lithium strontium bismuth selenide (LiSr₂BiSe) [P6₃/mmc], neutral vacancy on the Se sublattice (VSe), Se-rich; r2SCAN meta-GGA; formation enthalpy 5.06 eV
silver ruthenium oxide (Ag₈Ru₈O₂₇) [P4̄m2], neutral vacancy on the O sublattice (VO), O-rich; r2SCAN+U; formation enthalpy 0.58 eV
Ag7Nb8O24 [R3], neutral O vacancy, O-rich; r2SCAN meta-GGA; formation enthalpy 1.11 eV
Sr₂MnSbO₆ [I4/m], neutral vacancy on the O sublattice (VO), O-rich; r2SCAN+U; formation enthalpy 3.87 eV
KCuHfTe₂S [Cmcm], neutral vacancy on the Cu sublattice (VCu), Cu-rich; r2SCAN+rVV10; formation enthalpy 0.34 eV
hafnium tin sulfide (HfSnS₃) [P2₁/m], neutral vacancy on the S sublattice (VS), S-rich; HSE06+D3; formation enthalpy 2.63 eV
delafossite CuAlO2 [R-3m], neutral O vacancy, O-rich; r2SCAN meta-GGA; formation enthalpy 6.12 eV
hafnium titanium oxide (HfTi₂O₆) [P3̄1m], neutral vacancy on the O sublattice (VO), O-rich; r2SCAN meta-GGA; formation enthalpy 6.07 eV
Hf₅RhGa₂ intermetallic [I4/mcm], neutral vacancy on the Ga sublattice (VGa), Ga-rich; r2SCAN meta-GGA; formation enthalpy 3.12 eV
scandium vanadium manganese nitride (Sc₃V₂Mn₄N₃) [I4/mmm], neutral vacancy on the N sublattice (v(N)), N-rich; r2SCAN meta-GGA; formation enthalpy 4.18 eV
triclinic copper(II) tungstate, neutral vacancy on the O sublattice (VO), O-rich; r2SCAN meta-GGA; formation enthalpy 3.07 eV
lithium cadmium aluminum arsenide (LiCdAl₃As₄) [P4̄3m], neutral vacancy on the Cd sublattice (VCd), Cd-rich; r2SCAN+rVV10; formation enthalpy 2.81 eV
Cs8PdI6 [P4/mmm], neutral I vacancy, I-rich; r2SCAN+rVV10; formation enthalpy 3.41 eV
FeAl (iron monoaluminide) [P4/mmm], neutral vacancy on the Fe sublattice (VFe), Fe-rich; r2SCAN meta-GGA; formation enthalpy 0.42 eV
calcium bismuth sulfide (Ca₄Bi₂S₇) [R3̄m], neutral vacancy on the S sublattice (VS), S-rich; HSE06+D3; formation enthalpy 2.05 eV
Cd2I3 [P-3m1], neutral Cd vacancy, Cd-rich; r2SCAN+rVV10; formation enthalpy 0.83 eV